Calculated properties

With B3LYP-D3(BJ) saddle energies with OrbMol vibrations in Eyring rates, we obtain for HF with formic acid, 250 °C, 10000 Pa (remark: the pressure is the additive's, beside 1,000 Pa of HF) a relative contribution of the additive-assisted pathway to the total nitride etch rate of 0.98, a log10 of the nitride etching rate in nm min⁻¹ of -1.11 and a log10 of the selectivity toward nitride of 4.51.
Calculations on HF with O=C(O)C(Cl)(Cl)Cl, 220 °C, 1500 Pa with B3LYP-D3(BJ) saddle energies with OrbMol vibrations in Eyring rates (remark: the pressure is the additive's, beside 1,000 Pa of HF) yield a relative contribution of the additive-assisted pathway to the total nitride etch rate of 0.89, a log10 of the nitride etching rate in nm min⁻¹ of -2.13 and a log10 of the selectivity toward nitride of 4.22.
Calculations on HF with O=C(O)CCl, 170 °C, 20000 Pa with PBE-D3 (remark: the pressure is the additive's, beside 1,000 Pa of HF) yield a relative contribution of the additive-assisted pathway to the total nitride etch rate of 0.98, an ETS (additive-assisted, on oxide) of -0.01 eV, a log10 of the nitride etching rate in nm min⁻¹ of 1.25 and a log10 of the selectivity toward nitride of 5.84.
Calculations on HF + O=C(O)C(F)Cl (170 °C, 5000 Pa) with B3LYP-D3(BJ) saddle energies with OrbMol vibrations in Eyring rates (remark: the pressure is the additive's, beside 1,000 Pa of HF) yield a relative contribution of the additive-assisted pathway to the total nitride etch rate of 0.99 and a log10 of the selectivity toward nitride of 6.33.